DFT results

Formula & Symmetry & Theory & Spontaneous polarisation [μC/cm²] & Barrier height for polarisation switching, upper bound [meV per atom] & Upper bound on the polar well depth [meV per atom] & Upper bound on the ideal switching field [MV/cm] & Energy of the nonpolar reference structure relative to the polar phase [meV per atom] \\
\hline
orthorhombic Na$_{2}$PtS$_{2}$ & Cmc2$_{1}$ & r²SCAN & 7.9 & 5.2 & 5.2 & 8.3 & 5.2 \\